α-cristobalite SiO2(101) surface with 4.9 single silanol groups per nm², C atom (in C2H5Cl3Ta; bonded to 3 H and C) of the adsorbed product of the step O-TaCl4* + BEt3 → O-TaEtCl3* + BEt2Cl (earlier: TaCl5 binds at O-H and loses Cl as HCl), coverage 0.61 per nm² by r2SCAN ΔSCF on r2SCAN+rVV10 geometries (remark: not checked against measurements; the product may have lower forms) -> core-level C 1s binding-energy shift (relative to C bonded to 3 H and C in gaseous BEt3) 0.04 eV, initial-state part of the C 1s shift (relative to C bonded to 3 H and C in gaseous BEt3) 0.89 eV, final-state (screening) part of the C 1s shift (relative to C bonded to 3 H and C in gaseous BEt3) -0.85 eV